[r2SCAN+rVV10] V2Si2O7 (Fd-3m, No. 227): modulus of elasticity in shear = 181 GPa, Young's modulus = 450 GPa
[r2SCAN] PbTaS2 (P6_3/mmc, No. 194): modulus of elasticity in shear = 29 GPa, Young's modulus = 77 GPa
[r2SCAN] BaCd(CO3)2 (R-3): modulus of elasticity in shear = 20 GPa, Young's modulus = 54 GPa
[r2SCAN] Hf3ZrO8 (P1, No. 1): modulus of elasticity in shear = 115 GPa, Young's modulus = 294 GPa
[r2SCAN] Nb2Sb4O11 (P-1, No. 2): modulus of elasticity in shear = 34 GPa, Young's modulus = 82 GPa
[r2SCAN] γ-germanium(IV) nitride: modulus of elasticity in shear = 182 GPa, Young's modulus = 438 GPa; vs lab value: shear modulus 141 GPa (γ, spinel, nanoindentation)
[r2SCAN] Fe6CoGe (P4/mmm): modulus of elasticity in shear = 71 GPa, Young's modulus = 187 GPa
[r2SCAN+rVV10] Sc2GeAs (Cmcm): modulus of elasticity in shear = 60 GPa, Young's modulus = 148 GPa
[r2SCAN] Ta3Zn2N (P4_132, No. 213): modulus of elasticity in shear = 133 GPa, Young's modulus = 334 GPa
[r2SCAN] Ca3Ni4Ga4 (I-43m, No. 217): modulus of elasticity in shear = 41 GPa, Young's modulus = 107 GPa
[r2SCAN] silver orthosilicate (P4_2/n, No. 86): modulus of elasticity in shear = 12 GPa, Young's modulus = 34 GPa
[r2SCAN+rVV10] antiperovskite La3InN (Pm-3m, No. 221): modulus of elasticity in shear = 47 GPa, Young's modulus = 115 GPa
[r2SCAN+U] TiVO3 (R3c): modulus of elasticity in shear = 83 GPa, Young's modulus = 217 GPa
[r2SCAN+U] K5NaNi5(P2O7)4 (P1): modulus of elasticity in shear = 31 GPa, Young's modulus = 78 GPa
[r2SCAN+rVV10] Cs2Th2S5 (Cmce): modulus of elasticity in shear = 21 GPa, Young's modulus = 56 GPa
[r2SCAN] Fe7Ga3 (C2/m, No. 12): modulus of elasticity in shear = 50 GPa, Young's modulus = 135 GPa
[r2SCAN] LiLuTe2 (P3m1, No. 156): modulus of elasticity in shear = 12 GPa, Young's modulus = 31 GPa
[r2SCAN] Sr7HfN6 (Pbcn, No. 60): modulus of elasticity in shear = 30 GPa, Young's modulus = 76 GPa
[r2SCAN+rVV10] hexagonal Pd2Ge: modulus of elasticity in shear = 47 GPa, Young's modulus = 129 GPa
[r2SCAN+U] MgNi2W3O12 (P2/c): modulus of elasticity in shear = 73 GPa, Young's modulus = 191 GPa
[r2SCAN] Pd2Ga3 (P-3m1), no spin: modulus of elasticity in shear = 44 GPa, Young's modulus = 118 GPa
[r2SCAN+rVV10] Cu2InAlTe4 (I-4, No. 82): modulus of elasticity in shear = 24 GPa, Young's modulus = 63 GPa
[r2SCAN+rVV10] BiRhO3 (Pnma): modulus of elasticity in shear = 70 GPa, Young's modulus = 189 GPa
[r2SCAN] CuGaSeS (Pmm2): modulus of elasticity in shear = 35 GPa, Young's modulus = 91 GPa
[r2SCAN] Ti9O2N4 (P-3c1, No. 165): modulus of elasticity in shear = 139 GPa, Young's modulus = 347 GPa
[r2SCAN+rVV10] WSeS (P-3m1): modulus of elasticity in shear = 31 GPa, Young's modulus = 78 GPa
[r2SCAN] ErCu2In (Fm-3m, No. 225): modulus of elasticity in shear = 47 GPa, Young's modulus = 122 GPa
[r2SCAN] TcFe6Si (Cmmm, No. 65): modulus of elasticity in shear = 75 GPa, Young's modulus = 196 GPa
[r2SCAN+rVV10] HfTeSe4 (P2/m, No. 10): modulus of elasticity in shear = 21 GPa, Young's modulus = 51 GPa
[r2SCAN] BaTi2Nb2O6 (P4/mmm, No. 123): modulus of elasticity in shear = 107 GPa, Young's modulus = 271 GPa
[r2SCAN+rVV10] BiAlTeCl4 (I-4, No. 82): modulus of elasticity in shear = 7 GPa, Young's modulus = 18 GPa
[r2SCAN] lithium hydride (Fm-3m, No. 225): modulus of elasticity in shear = 44 GPa, Young's modulus = 95 GPa; vs lab value: shear modulus 35.9 GPa (polycrystal, 298 K, 6Li isotope, ultrasound), Young's modulus 78.1 GPa (polycrystal, 298 K, 6Li isotope, ultrasound)